Compound, System, Theory, Remark, "2p binding-energy shift of V with respect to vanadium (V) on a Si site, q = +1 [eV]"
4H-silicon carbide, "defect pair of B substituting for C and vanadium substituting for Si, 4H polytype, charge 0, on the C site with 4 Si at 1.89 Å and the Si site with 4 C at 1.88 to 1.89 Å, atom: V with 1 B at 1.94 Å and 3 C at 1.94 Å, part of the defect", HSE06 ΔSCF on r2SCAN geometries, "such values missed their lab check, which had only other elements", -1.25